AM05 run on intermetallic FePt2Ni(100) surface (I-4m2, No. 119), 9.3 Å thin film finished: density of states within about 0.2 eV of the Fermi level = 1.117 states/eV per atom, spin polarisation near the Fermi level = -46.87 %, largest spin moment on one atom = 3.225 μB
HSEsol run on BaLa4 (I4/mmm), (101) surface, 7.3 Å film finished: density of states within about 0.2 eV of the Fermi level = 1.347 states/eV per atom
r2SCAN run on intermetallic Sc2Au2Zn3(100) surface (C2/m, No. 12), 4.4 Å thin film finished: density of states within about 0.2 eV of the Fermi level = 0.665 states/eV per atom
HISS+SOC run on intermetallic InSn3Bi(010) surface (P21/m, No. 11), 8.0 Å thin film (remark: doubtful: the cells may differ in a second way, such as a distortion that only some of them made, so their differences needn't come from the stated change) finished: density of states within about 0.2 eV of the Fermi level = 0.328 states/eV per atom
PBEsol run on Sc3Zn4Si2 (scandium zinc silicide) (P-62m, No. 189) finished: density of states within about 0.2 eV of the Fermi level = 0.358 states/eV per atom, shear modulus (Hill average) = 77.96 GPa, Young's modulus (Hill average) = 187.4 GPa, elastic constant C11 = 193.8 GPa, elastic constant C12 = 49.77 GPa, elastic constant C13 = 67.17 GPa
HSEsol+SOC run on Ba3Pd3Cu, (001) film, about 15 Å thick (on the ordered crystal's own axes) finished: density of states within about 0.2 eV of the Fermi level = 0.275 states/eV per atom
r2SCAN run on SrLa2P (R3m), (11-20) surface, 8.1 Å film finished: density of states within about 0.2 eV of the Fermi level = 1.281 states/eV per atom
HISS run on Ca2Mg2Cu (R-3m), (11-20) surface, 10.4 Å film finished: density of states within about 0.2 eV of the Fermi level = 0.587 states/eV per atom